Calculated properties

Q: What does SevenNet-0 (machine-learned potential) give for cubic strontium tin hydride SrSnH6 in Fm-3m, cubic?
A: The formation energy per atom is -0.02 eV/atom.

Q: What does r²SCAN+D4 give for Ca6Mg2C in Fm-3m (remark: doubtful: it includes the strain energy of another functional's geometry)?
A: The formation energy per atom is -0.01 eV/atom.

Task: estimate the SevenNet-0 (machine-learned potential) result for SrAl2O4 in P21/m.
Answer: bulk modulus B0 137 GPa

Q: What does DFT (r2SCAN) give for LaGaSe2 in P21 (at 2 GPa)?
A: The atomic volume is 24.4 Å³ per atom.

Q: What does DFT (PBEsol) give for monoclinic ZrPbTeSe6 in Cm, monoclinic (remark: doubtful: the cell and its end members may not have kept one structure)?
A: The ΔE_mix vs. C2/m Pb2TeSe6 and C2/m Zr2TeSe6 is 66.14 meV atom⁻¹.

Q: What does hybrid DFT (HSE06) give for tetragonal Pt5Cd intermetallic in P4/mmm, tetragonal (remark: without LO-TO splitting)?
A: The top zone-centre optical mode is 188 1/cm.

Q: What does DFT (PBEsol) give for orthorhombic ordered CdTe0.75Se0.25 in Amm2, orthorhombic?
A: The atomic volume is 34.3 Å³ per atom.

Q: What does DSH give for monoclinic Cs2TiF4Cl2 in C2/m, monoclinic (-0.8% biaxial strain in the (001) plane)?
A: The computed bandgap is 8.05 eV.